DFT results

Task: estimate the r2SCAN result for orthorhombic B3CNb3 [Cmcm, #63].
Answer: crystal density 7.32 g/cm^3, cohesive energy per atom 7.28 eV atom⁻¹ and Fermi-level density of states 0.22 per eV per atom

Q: What does r2SCAN give for orthorhombic CuF4K2 [Cmce, #64]?
A: The crystal density is 3.35 g/cm^3, the formation energy with respect to competing phases is -6 meV per atom and the cohesive energy per atom is 3.86 eV atom⁻¹.
As measured, CuF4K2 (I4/mmm) has a density of 3.29 g/cm³.

Task: estimate the r2SCAN+D4 result for orthorhombic Bi2O4Zn [Pbcn, #60].
Answer: crystal density 8.09 g/cm^3

Q: What does r2SCAN+rVV10 give for YbPd [Pm-3m]?
A: The crystal density is 11.38 g/cm^3 and the Fermi-level density of states is 2.39 per eV per atom.

Q: What does r2SCAN+rVV10 give for trigonal Cl6ErLa [P-3, #147]?
A: The crystal density is 4.38 g/cm^3 and the formation energy with respect to competing phases is 20 meV per atom.

Q: What does r2SCAN give for orthorhombic BHTi [Cmcm, #63]?
A: The crystal density is 4.19 g/cm^3, the formation energy with respect to competing phases is 87 meV per atom, the cohesive energy per atom is 5.15 eV atom⁻¹ and the Fermi-level density of states is 0.19 per eV per atom.

Q: What does r2SCAN give for orthorhombic BaKO4V [Pnma, #62]?
A: The crystal density is 4.07 g/cm^3, the formation energy with respect to competing phases is -27 meV per atom and the cohesive energy per atom is 5.58 eV atom⁻¹.

Q: What does r2SCAN give for cubic AlBa2O6Ta [Fm-3m, #225]?
A: The crystal density is 7.58 g/cm^3, the formation energy with respect to competing phases is 0 meV per atom and the cohesive energy per atom is 6.57 eV atom⁻¹.

Q: What does r2SCAN+rVV10 give for orthorhombic AsLa3S3 [Pnma, #62]?
A: The crystal density is 5.20 g/cm^3, the formation energy with respect to competing phases is 100 meV per atom and the cohesive energy per atom is 5.82 eV atom⁻¹.

Task: estimate the r2SCAN result for tetragonal Cu2GdSn2 [P4/nmm, #129].
Answer: crystal density 8.49 g/cm^3, formation energy with respect to competing phases 20 meV per atom, cohesive energy per atom 4.04 eV atom⁻¹ and Fermi-level density of states 0.30 per eV per atom

Task: estimate the r2SCAN result for rhombohedral Ca3CdNi8 [R-3m, #166].
Answer: crystal density 6.38 g/cm^3, formation energy with respect to competing phases 46 meV per atom, cohesive energy per atom 3.81 eV atom⁻¹ and Fermi-level density of states 0.71 per eV per atom

Task: estimate the r2SCAN result for rhombohedral PdPtRh2 [R3m, #160].
Answer: crystal density 14.60 g/cm^3, formation energy with respect to competing phases 31 meV per atom, cohesive energy per atom 5.16 eV atom⁻¹ and Fermi-level density of states 1.56 per eV per atom